First-principles data

Formula  Symmetry  Case  Theory  Remark  La 3d initial-state CLS (binding-energy scale, perfect-crystal reference) of one atom at a distance of 2.3 Å from the defect centre [eV]  La 3d initial-state CLS (binding-energy scale, perfect-crystal reference) of one atom at a distance of 3.0 Å from the defect centre [eV]  La 3d initial-state CLS (binding-energy scale, perfect-crystal reference) of one atom at a distance of 3.7 Å from the defect centre [eV]  La 3d initial-state CLS (binding-energy scale, perfect-crystal reference) of one atom at a distance of 4.1 Å from the defect centre [eV]  La 3d initial-state CLS (binding-energy scale, perfect-crystal reference) of one atom at a distance of 4.7 Å from the defect centre [eV]  La 3d initial-state CLS (binding-energy scale, perfect-crystal reference) of one atom at a distance of 5.0 Å from the defect centre [eV]
hexagonal La$_{2}$O$_{3}$  P-3m1  Hf$_\text{La}$-Sr$_\text{La}$, q = -2, 4-fold coordinated O site, host O–La bond lengths 2.37–2.45 Å  r2SCAN  such values missed their lab check, which had only other elements  -0.26  -0.22  -0.40  -0.42  -0.21  -0.46